First-principles data

With PBE+D3(BJ), we obtain for a (11-20) slab of As2Ga3Sb (P3m1) (slab thickness = 6.3 Å) (remark: doubtful: it includes the strain energy of another functional's geometry) a surface energy of 0.73 J/m2.

With DFT-r2SCAN, we obtain for a (100) slab of tantalum pentoxide (Cmmm) (slab thickness = 5.8 Å) a surface energy of 0.81 J/m2.

With DFT-r2SCAN, we obtain for a (11-20) slab of CaGeSi (R3m) (slab thickness = 5.9 Å) a surface energy of 0.97 J/m2.

With PET-OMat-S (machine-learned potential), we obtain for a (11-20) slab of Pb3Si3Sn2 (P3m1) (slab thickness = 6.6 Å) a surface energy of 0.13 J/m2.

Calculations on a (110) slab of CsCl-type IrY (slab thickness = 9.6 Å) with SevenNet-0 (machine-learned potential) yield a surface energy of 1.07 J/m2.

Calculations on a (010) slab of MoW (Cmmm) (slab thickness = 11.1 Å) with DFT-PBE (remark: doubtful: it includes the strain energy of another functional's geometry) yield a surface energy of 3.10 J/m2.

With DFT-PBE, we obtain for the (110) surface of HfTiSi4 (F222) (4.3 Å film) a surface energy of 1.84 J/m2.

Calculations on a (11-20) slab of CIn2S (R3m) (slab thickness = 5.7 Å) with DFT (LDA) (remark: doubtful: it includes the strain energy of another functional's geometry) yield a surface energy of 1.08 J/m2.

With DFT-PBE, we obtain for a (110) slab of zinc-blende indium nitride (slab thickness = 14.1 Å) (remark: doubtful: it includes the strain energy of another functional's geometry) a surface energy of 1.34 J/m2.

With DFT-PBEsol, we obtain for a (010) slab of AlAs5Ga3In (Imm2) (slab thickness = 4.1 Å) a surface energy of 0.56 J/m2.

Calculations on a (11-20) slab of MgO2Zn (R3m) (slab thickness = 4.9 Å) with DFT-r2SCAN yield a surface energy of 1.38 J/m2.

Calculations on a (010) slab of Al2N5Sc3 (Immm) (slab thickness = 4.4 Å) with PET-OMat-S+D3(BJ) (machine-learned potential) yield a surface energy of 1.51 J/m2.

With DFT-PBEsol, we obtain for a (100) slab of AuI3Rb (C2/m) (slab thickness = 5.9 Å) a surface energy of 0.12 J/m2.

With MACE-MPA-0+D3(BJ) (machine-learned potential), we obtain for a (010) slab of BaPSe3 (P21/c) (slab thickness = 4.1 Å) a surface energy of 0.53 J/m2.

Calculations on a (0001) slab of hexagonal germanium dioxide (slab thickness = 5.7 Å) with DFT-PBE yield a surface energy of 1.52 J/m2.

With DFT-PBEsol, we obtain for the (110) surface of Heusler TiFe2Sn (Fm-3m) (6.3 Å film) (remark: doubtful) a surface energy of 2.35 J/m2.